Crystal, Space group, System, Theory, Remark, Result, lab value
low cristobalite (silica), -, "(100) surface plane, 5.1 Å film", non-SCC DFTB (tight binding), -, surface energy 0.88 J/m2, "SiO2 (amorphous): mean surface energy = 0.259 J/m² (296 K, surface in air, HF solution calorimetry)"
Sn2SeS3, -, "neutral V_S defect in a sheet, 36-atom cell", PBE, doubtful, VBM depth below vacuum 5.68 eV, -
Ru2Ni, "P-3m1, #164", "(11-20) surface plane, 3.9 Å film", PBEsol, -, electronic density of states near the Fermi level (within about 0.2 eV) 1.357 states/eV per atom, -
Si5C2Ge3, "I-4m2, #119", "(100) surface plane, 5.4 Å film", PBE, -, average nearest-neighbor distance ⟨dNN⟩ 2.120 Å; distance between the top and bottom atomic planes of the slab 4.739 Å; shortest nearest-neighbor distance 1.876 Å, -